PET-OMat-S (machine-learned potential) run on BiSbSeTe2 [Imm2] finished: lowest optical phonon frequency at Γ (imaginary shown as negative) = -72.47 cm-1
r²SCAN run on Li3Ag2F5 [I4/mmm] (remark: doubtful) finished: electronic DOS in a window of about ±0.2 eV centered on the Fermi energy = 0.162 states/eV per atom
rev-vdW-DF2 run on Ge2As2Te5 [P-3m1] finished: lattice constant a = 4.154 angstrom, lattice parameter c = 16.64 angstrom, ρ = 6.233 g/cm^3, mean NN distance = 2.916 angstrom, d_min(As–first shell) = 2.861 angstrom, d_max from As to its first coordination shell = 3.032 angstrom; vs experimental value: a = 4.084, c = 17.01 Å (trigonal), density = 6.3 g/cm³ (trigonal, X-ray density)
r²SCAN run on MnFe3Ni3Co [Pmm2], at 9 GPa finished: electronic DOS in a window of about ±0.4 eV centered on the Fermi energy = 0.778 states/eV per atom, spin polarization near the Fermi level = -62.87 %, largest atomic spin magnetic moment = 3.343 μ_B